chalcopyrite magnesium silicon nitride (No. 122) by DFT-r2SCAN -> volume 10.6 Å³/atom
zinc blende aluminium phosphide by DFT-r2SCAN -> largest shear thickness coupling k2 0.0 %, largest clamped film e31f 0.00 C/m², largest harvesting figure 0 GPa
HgCdTeSe (No. 160), n-type carriers by HSE06 + spin-orbit coupling -> Seebeck coefficient at 600 K (doping 1e+18 per cm³) -122 μV/K, Seebeck coefficient at 600 K (doping 1e+19 per cm³) -86 μV/K
Ta$_{3}$CoAl$_{2}$C (No. 227) by DFT-r2SCAN -> electron phonon coupling lambda 0.27, three lowest branches share of lambda 5 %, superconducting temperature 0.00 K, superconducting temperature anisotropic 0.00 K, Sommerfeld coefficient with phonon enhancement 7.1 mJ/(K² mol of formula units), states of both spins at Fermi level 0.34 per eV per atom
Ir$_{2}$NbAl (No. 123) by PBEsol + spin-orbit coupling -> resistivity rise at 300 K 0.36 % per K, resistivity at 77 K 1.7 μΩ cm, resistivity of 8nm wire along best of three axes at 300 K 18 μΩ cm, current weighted mean free path at 300 K 13 nm, Drude lifetime at 300 K 12 fs, electronic thermal conductivity by Wiedemann Franz at 300 K 70 W/(m K)
Ag2CuSbSe4 (I-42m) by r²SCAN + spin-orbit coupling (remark: The undoped crystal's own electrons and holes change the coefficient by 10 μV/K or more up to 10²⁰ per cm³ at 300 K, up to 10²¹ at 600 K and up to 10²¹ at 900 K, and the second set's often at heavier doping and lower temperature too. Those values hang on the overlap, and on giving electrons and holes the same relaxation time. r2SCAN can close a real gap) -> undoped Seebeck coefficient (a, 300 K) 8 μV/K, undoped Seebeck coefficient (a, 600 K) 1 μV/K, undoped Seebeck coefficient (a, 900 K) -10 μV/K, undoped Seebeck coefficient (c, 300 K) 27 μV/K, undoped Seebeck coefficient (c, 600 K) 62 μV/K, undoped Seebeck coefficient (c, 900 K) 89 μV/K
Ba$_{2}$Sc$_{2}$O$_{5}$ (No. 46), at T = 300 K by DFT-r2SCAN -> lattice thermal conductivity (a) 2.7 W/(m K), lattice thermal conductivity (b) 3.0 W/(m K), lattice thermal conductivity (c) 3.9 W/(m K)
CsLaZnTe$_{3}$ (No. 63) by r²SCAN+rVV10 -> formation energy -1.35 eV/atom
A-type praseodymium sesquioxide (No. 164), n-type carriers by DFT-HSE06 -> highest power factor over relaxation time (with a coefficient of at least 100 microvolt per K, 300 K) 6.8 ×10¹⁰ W/(m K² s)
Hg$_{4}$CdTe$_{5}$ (No. 156) by r²SCAN+rVV10 -> nearest neighbours (Cd–Te) 2.82 Å, nearest neighbours (Hg–Te) 2.82 Å
Ba$_{2}$MgBiSb (No. 36), at T = 600 K by r²SCAN+rVV10 -> cubic forces at classical thermal displacements percent of harmonic 27, four phonon percent of heat carrying phonons scattering 13, tunnelling percent of conductivity 12
lithium yttrium tungstate (No. 13), at T = 300 K by DFT-r2SCAN -> lattice thermal conductivity (a) 2.6 W/(m K), lattice thermal conductivity (b) 1.3 W/(m K), lattice thermal conductivity (c) 1.9 W/(m K)